[G0W0@r²SCAN] Nb3Al (space group P63/mmc), start: r²SCAN: lifetime of electrons at 2 eV by G0W0 = 5.6 fs, inelastic mean free path of electrons at 2 eV by G0W0 = 1.9 nm, lifetime of holes at 2 eV by G0W0 = 3.8 fs, inelastic mean free path of holes at 2 eV by G0W0 = 0.9 nm, inelastic mean free path of electrons at 5 eV by G0W0 = 0.5 nm
[G0W0@r²SCAN] orthorhombic ZrRhCu₂ intermetallic (space group Pmmn, #59), start: r²SCAN: lifetime of electrons at 2 eV by G0W0 = 10.64 fs, inelastic mean free path of electrons at 2 eV by G0W0 = 2.6 nm, lifetime of holes at 2 eV by G0W0 = 9.5 fs, inelastic mean free path of holes at 2 eV by G0W0 = 1.5 nm, inelastic mean free path of electrons at 5 eV by G0W0 = 0.9 nm
[G0W0@r²SCAN] rhombohedral zirconium aluminum carbide (Zr₂Al₄C₅) (space group R-3m, #166): lifetime of electrons at 2 eV by G0W0 = 7.8 fs, inelastic mean free path of electrons at 2 eV by G0W0 = 4.4 nm, inelastic mean free path of electrons at 5 eV by G0W0 = 1.1 nm, lifetime of holes at 2 eV by G0W0 = 3.3 fs, inelastic mean free path of holes at 2 eV by G0W0 = 1.4 nm
[G0W0@r²SCAN] Pb2BiTe2Se2 (space group C2/m): lifetime of electrons at 2 eV by G0W0 = 12.0 fs, inelastic mean free path of electrons at 2 eV by G0W0 = 6.2 nm, inelastic mean free path of electrons at 5 eV by G0W0 = 1.09 nm, lifetime of holes at 2 eV by G0W0 = 4.4 fs, inelastic mean free path of holes at 2 eV by G0W0 = 2.0 nm
[G0W0@r²SCAN] Li6Au3Tl (space group P21/m): lifetime of electrons at 2 eV by G0W0 = 5.1 fs, inelastic mean free path of electrons at 2 eV by G0W0 = 4.0 nm, inelastic mean free path of electrons at 5 eV by G0W0 = 1.0 nm, lifetime of holes at 2 eV by G0W0 = 5.6 fs, inelastic mean free path of holes at 2 eV by G0W0 = 2.6 nm
[G0W0@r²SCAN] monoclinic strontium iridium germanide (Sr₂Ir₂Ge) (space group C2/c, #15): lifetime of electrons at 2 eV by G0W0 = 6.5 fs, inelastic mean free path of electrons at 2 eV by G0W0 = 1.6 nm, inelastic mean free path of electrons at 5 eV by G0W0 = 0.7 nm, lifetime of holes at 2 eV by G0W0 = 6.1 fs, inelastic mean free path of holes at 2 eV by G0W0 = 0.9 nm
[G0W0@r²SCAN] orthorhombic Pt₅ZnAl₂ intermetallic (space group Cmmm, #65): lifetime of electrons at 2 eV by G0W0 = 11.1 fs, inelastic mean free path of electrons at 2 eV by G0W0 = 10.3 nm, inelastic mean free path of electrons at 5 eV by G0W0 = 3.2 nm, lifetime of holes at 2 eV by G0W0 = 10.4 fs, inelastic mean free path of holes at 2 eV by G0W0 = 2.6 nm
[G0W0@r²SCAN] tetragonal TaPt intermetallic (space group P4/mmm, #123): lifetime of electrons at 2 eV by G0W0 = 8.1 fs, inelastic mean free path of electrons at 2 eV by G0W0 = 5.4 nm, inelastic mean free path of electrons at 5 eV by G0W0 = 1.2 nm, lifetime of holes at 2 eV by G0W0 = 6.9 fs, inelastic mean free path of holes at 2 eV by G0W0 = 4.2 nm
[G0W0@r²SCAN] tetragonal tungsten disilicide (space group I4/mmm, #139): lifetime of electrons at 2 eV by G0W0 = 26.1 fs, inelastic mean free path of electrons at 2 eV by G0W0 = 17.1 nm, inelastic mean free path of electrons at 5 eV by G0W0 = 4.2 nm, lifetime of holes at 2 eV by G0W0 = 23.8 fs, inelastic mean free path of holes at 2 eV by G0W0 = 12.3 nm
[G0W0@r²SCAN] tetragonal Nb₂AuAl₃ intermetallic (space group P4/mmm, #123): lifetime of electrons at 2 eV by G0W0 = 7.6 fs, inelastic mean free path of electrons at 2 eV by G0W0 = 4.0 nm, inelastic mean free path of electrons at 5 eV by G0W0 = 1.3 nm, lifetime of holes at 2 eV by G0W0 = 7.4 fs, inelastic mean free path of holes at 2 eV by G0W0 = 3.08 nm
[G0W0@r²SCAN] CaNiIn4 (space group Cmcm): lifetime of electrons at 2 eV by G0W0 = 12.7 fs, inelastic mean free path of electrons at 2 eV by G0W0 = 7.7 nm, inelastic mean free path of electrons at 5 eV by G0W0 = 1.0 nm, lifetime of holes at 2 eV by G0W0 = 4.8 fs, inelastic mean free path of holes at 2 eV by G0W0 = 1.0 nm
[G0W0@r²SCAN] tetragonal Ni₃RhGa₄ intermetallic (space group P4/mmm, #123): lifetime of electrons at 2 eV by G0W0 = 11.0 fs, inelastic mean free path of electrons at 2 eV by G0W0 = 7.9 nm, inelastic mean free path of electrons at 5 eV by G0W0 = 3.1 nm, lifetime of holes at 2 eV by G0W0 = 5.0 fs, inelastic mean free path of holes at 2 eV by G0W0 = 0.8 nm